- BaSnF6 [R-3], +0.75% biaxial strain in the (0001) plane: DFT-r2SCAN strain energy per atom 0.047 meV atom⁻¹, mean in-plane stress σ_∥ (positive = tensile) 0.766 GPa
- trigonal MnFeNi [No. 156], -1.5% [0001] uniaxial strain: MEAM (force field) strain energy per atom 1.707 meV atom⁻¹, uniaxial stress σ (positive in tension) -3.104 GPa
- orthorhombic BaSrHfTiO₆ [No. 47], biaxial ε_∥ = -1%, (100) plane: PET-OMAD-S (machine-learned potential) strain energy per atom 3.094 meV atom⁻¹, mean in-plane stress σ_∥ (positive = tensile) -3.875 GPa
- MgO, -0.8% [111] uniaxial strain: PBE+D3(BJ) strain energy per atom 0.631 meV atom⁻¹, uniaxial stress σ (positive in tension) -2.753 GPa